Computed values

Crystal & Space group & Functional & Remark & E_form [eV atom⁻¹] \\
\hline
SnReS2Se2 & C2/m & LDA & doubtful: it includes the strain energy of another functional's geometry & -0.2 \\